Computed values

Calculations on the gas-phase dissociation Sn(OH)(dmamp)⁺ → Sn(dmamp) + OH⁺ (dmamp: 1-dimethylamino-2-methyl-2-propoxo) with ωB97M-V//ωB97X-D3(BJ) (remark: not checked against measurements) yield a dissociation energy at 0 K of 9.39 eV.

With PBEsol + transition-state theory with r2SCAN vibrations, we obtain for Si_Zr-V_Zr pair in ZrSi2 (Cmcm) (remark: the same calculation in r2SCAN missed its lab check on diffusion in compounds; a lower path may exist) a log10 of the defect's own diffusion coefficient in cm²/s at 300 °C (along b) of -45.3.

With PBEsol ΔSCF on r2SCAN+rVV10 geometries, we obtain for a Cl atom (in Cl4Mo; bonded to Mo, and to W of the surface; one of 2 alike) of the adsorbed product of the step MoCl5 → MoCl4* + Cl* on clean W(110) surface (coverage = 0.88/nm2) (remark: its lab check passed, but had no case like this; the product may have lower forms) a core-level Cl 2p3/2 binding energy (from the Fermi level, calibrated to one measured line) of 198.99 eV.

Calculations on an N atom (bonded to 2 C and Ta; N-C 1.46 Å, N-Ta 2.04 Å; one of 3 alike) of intact adsorbed Ta(NMe2)5 on CoSi2(111) without adsorbates, its outer trilayer consisting of one Co plane between two Si planes (coverage = 0.91/nm2) with r2SCAN on r2SCAN+rVV10 geometries (remark: at best metastable, as a reacted form is lower; the hole is probably overscreened in this small cell) yield a Bader charge of N (with the core hole, counting its charge) of -1.19 e and an adsorbate's gain of Bader electrons with the core hole (which overstates the charge transfer) of 0.57.

Calculations on L10 PtZn (geometry optimized at the r²SCAN level) with r2SCAN with spin–orbit coupling + Boltzmann transport with a constant mean free path (remark: the same calculation in r2SCAN missed its lab check) yield an ordinary weak-field Hall coefficient at 295 K (negative if electron-like) (field along a) of -0.241 ×10⁻¹⁰ m³/C, an ordinary weak-field Hall coefficient at 295 K (negative if electron-like) (field along c) of 3.87 ×10⁻¹⁰ m³/C and an ordinary weak-field Hall coefficient at 295 K (negative if electron-like) (averaged over directions) of 1.13 ×10⁻¹⁰ m³/C.

With HSE06 on r2SCAN geometries, we obtain for an In atom (neighbours O at 2.03, 2.08, 2.09, 2.17 and 2.36 Å; nearest metal Zn at 3.03 Å; 2.63 Å from the defect) at interstitial H (charge +1; as a hydroxyl; nearest metals Ga at 2.3 Å, Zn at 2.5 Å, In at 2.6 Å, Ga at 2.8 Å and Zn at 3.4 Å) in underdense amorphous InGaZnO4 of density 5.24 g/cm³ (remark: such values missed their lab check, which had only other elements; a learned potential made the glass; includes a lasting rearrangement of the glass) a quadrupole coupling C_Q of ¹¹⁵In of 256 MHz and a field-gradient asymmetry η of 0.53.

Calculations on the reaction Al(N(CH3)2)(dmap)* → Al(dmap)* + N(CH3)2* on Al-terminated θ-CuAl2(001) (dmap: 1-dimethylamino-2-propoxide) with harmonic transition-state theory on r2SCAN+rVV10//rev-vdW-DF2 (remark: the same calculation in rev-vdW-DF2 missed its lab check on barriers; the saddle has no imaginary mode on a rigid slab) yield a log10 of the forward rate constant in s⁻¹ (200 °C) of 4.6, a log10 of the forward rate constant in s⁻¹ (300 °C) of 6.2, a log10 of the forward rate constant in s⁻¹ (400 °C) of 7.3 and a log10 of the backward rate constant in s⁻¹ (300 °C, per site at unit coverages) of 5.7.

With r²SCAN, we obtain for As on Si's site next to F on O's site in α-quartz SiO2 (P3221) (charge 0, atom: O with 1 Si at 1.63 Å and 1 As at 1.79 Å, 1.7 Å from the defect) a Bader charge of O (ground state) of -1.38 e and a change in the Bader charge of O (from the perfect crystal) of 0.24 e.

With r2SCAN ΔSCF, we obtain for a C-for-Al substitution adjacent to the Al vacancy in sapphire (Al2O3) (charge -2, atom: C with 3 O at 1.29 Å, part of the defect) (remark: such values missed their lab check) an initial-state part of the C 1s shift (relative to C on Al's site at charge +1) of -1.05 eV.

With HSE, we obtain for interstitial As in diamond cubic Si (Fd-3m) (charge 0, spin 1/2, about Cs symmetry, nucleus: Si with 4 Si at 2.36 Å, 5.29 Å from the atom with the most spin, mean of 2 alike) a net spin on the atom (in its Voronoi cell) of 0.009 electrons, a net s spin on the atom (in its PAW sphere) of 0.002 electrons and a net p spin on the atom (in its PAW sphere) of 0.003 electrons.

With r2SCAN+rVV10, we obtain for the reaction Si-CH3 + HCl → Si-Cl + CH4 of one molecule with one Si-CH3 bond in amorphous organosilicate dielectric (SiCOH) averaging 0.33 methyl groups per silicon atom (simulated as Si30C10O55H30) (pristine host without the molecule, one typical scissile bond (1.83 Å), target Si bearing 3 O and 1 C, leaving-group C attached to 3 H and 1 Si at 110°, 110° and 112° to the scissile bond) (remark: the glass is a bond-switching model) a Bader charge of the attacked Si of 3.15 e and a Bader charge of the leaving C of -0.78 e.

Calculations on the surface reaction Si3H8_ads + F_ads → SiH3SiH2SiH2_ads + HF_ads on Si-terminated tetragonal MoSi2(112) with rev-vdW-DF2 (remark: this method missed its lab check) yield an activation barrier from the separately adsorbed reactants of 1.96 eV.